crystal  symmetry  theory  result
CsTiON  #29  r2SCAN  mean Bader effective charge QB of Cs 0.82 e; mean Bader effective charge QB of Ti 2.07 e; mean Bader effective charge QB of O -1.24 e; mean Bader effective charge QB of N -1.65 e
MgVPd2  #123  r2SCAN  real part of the relative permittivity at 633 nm -10; ε″(633 nm) 21
Ca2Au4Ga3Sb  #115  r2SCAN  5d-projected electron count per Au site in the occupied bands 9.6; centre of gravity of the occupied Au 5d states with respect to the Fermi energy -5.17 eV; 4s-projected electron count per Ga site in the occupied bands 1.5; centre of gravity of the occupied Ga 4s states with respect to the Fermi energy -6.46 eV; 4p-projected electron count per Ga site in the occupied bands 2.6; centre of gravity of the occupied Ga 4p states with respect to the Fermi energy -3.24 eV
HfNiRh2  #123  r2SCAN  ε″ (interband, 0.5 eV) 25; ε″ (interband, 0.75 eV) 37; ε″ (interband, 1 eV) 39; ε″ (interband, 1.25 eV) 32; ε″ (interband, 1.5 eV) 21; ε″ (interband, 2 eV) 15
Ba7Pd2Ag2  #44  r2SCAN  net magnetic moment μ 0.1 μ_B/atom
Na2TlAg3Br6  #12  r2SCAN+rVV10  energy separation ΔE to the next valence band 0.72 eV
LuV2Al20  #227  r2SCAN  position of the reflectivity dip 400 nm; dip reflectivity R_dip 64 %
CaLaV2O6  #6  r2SCAN+U  mean Bader basin volume V_Bader of Ca 11.5 Å³; mean Bader basin volume V_Bader of La 17.0 Å³; mean Bader basin volume V_Bader of V 7.1 Å³; mean Bader basin volume V_Bader of O 12.0 Å³
Rb2Rh(NO3)5·H2O  P-1  r2SCAN  bulk/shear modulus ratio 1.93; longitudinal wave speed cL 2.98 km s⁻¹; transverse elastic wave velocity vt 1.65 km s⁻¹; average sound velocity 1.84 km s⁻¹; TD 231 K; minimum lattice thermal conductivity 0.62 W/(m·K)
ScTiZn2  #123  r2SCAN  ε″ (interband, 3 eV) 12; ε″ (interband, 5 eV) 6.4
AgB4O6F  #5  r2SCAN  me* along b 0.67 m_e; electron effective mass at 15° from the normal to the ab plane 0.68 m_e; conduction-band effective mass at 15° from the a axis 0.77 m_e
Zr2CuAu3Al2  #156  r2SCAN  volume per atom 18 Å3/atom
Cs2MnSe2  #72  r2SCAN + SOC  MAE per unit volume 0.0095 MJ/m³; magneto-crystalline anisotropy energy E_MCA 0.011 meV per magnetic atom
CaNiAl  Pbcm  r2SCAN  mean Bader basin volume V_Bader of Ca 15.0 Å³; mean Bader basin volume V_Bader of Ni 27.3 Å³; mean Bader basin volume V_Bader of Al 14.9 Å³
SrAu2SnS4  I222  r2SCAN+rVV10  volume per atom 25 Å3/atom
Ti5Mo  #2  r2SCAN  position of the reflectivity dip 450 nm; dip reflectivity R_dip 53 %
Ba3Pt4Zn4  #217  r2SCAN  real part of the relative permittivity at 633 nm 8.8; ε″(633 nm) 16
Sc2MgCu2  #127  r2SCAN  3d-projected electron count per Sc site in the occupied bands 2.0; centre of gravity of the occupied Sc 3d states with respect to the Fermi energy -1.65 eV; 3d-projected electron count per Cu site in the occupied bands 9.7; centre of gravity of the occupied Cu 3d states with respect to the Fermi energy -3.43 eV
Y11Rh4In9  Cmmm  r2SCAN  E_f -0.8 eV/atom
BaMnIrO6  #149  r2SCAN+U  modulus of the manganese nuclear quadrupole coupling e²Qq/h 10.7 MHz; highest ν_NQR(Mn) 3.22 MHz; electric field gradient (EFG) Vzz at oxygen nuclei 5.61 ×10²¹ V/m²; asymmetry parameter of the electric field gradient at O 0.89; modulus of the oxygen nuclear quadrupole coupling e²Qq/h 3.47 MHz; highest ν_NQR(O) 0.935 MHz
CdPaF6  #225  r2SCAN  E_f -3.5 eV/atom
Mn3FeRh12  #123  r2SCAN  plasma frequency 4.71 eV; r.m.s. Fermi speed 3.50 ×10⁵ m/s; product of resistivity and mean free path 8.48 ×10⁻¹⁶ Ω m²; min. plasma freq. 4.12 eV; largest intraband plasma frequency 4.97 eV; figure of merit ρλ along the optimal transport axis 7.73 ×10⁻¹⁶ Ω m²
KAg3F4  #223  r2SCAN  r2SCAN Eg w/o SOC 0.57 eV
BaMg4AuZn2  #166  r2SCAN  computed band gap 0.0 eV
LaMgInGe2  #156  r2SCAN  energy above the convex hull 0.0 meV per atom; cohesive energy per atom 3.78 eV/atom; ρ_calc 5.57 g cm⁻³
NaTa2Te4  #12  r2SCAN+rVV10  Fermi-level DOS including spin-orbit effects 0.36 per eV per atom
BaAg2F6  #15  r2SCAN  volume per atom 18 Å3/atom
Ag14ZnGe  #38  r2SCAN  volume per atom 17 Å3/atom
KTlMnBr4  #11  HSE06  computed lowest direct bandgap 4.69 eV; computed band gap including spin-orbit coupling 4.33 eV
Mg6IrPd5  #65  r2SCAN  Fermi-level DOS including spin-orbit effects 0.30 per eV per atom
C28H18N4O8Zn2  P-1  r2SCAN+rVV10  mean Bader basin volume V_Bader of N 12.7 Å³; mean Bader basin volume V_Bader of H 6.2 Å³; mean Bader basin volume V_Bader of Zn 10.9 Å³; mean Bader basin volume V_Bader of C 9.7 Å³; mean Bader basin volume V_Bader of O 17.5 Å³
LaMnSi  #129  r2SCAN  ε″ (interband, 3 eV) 13; ε″ (interband, 5 eV) 8.5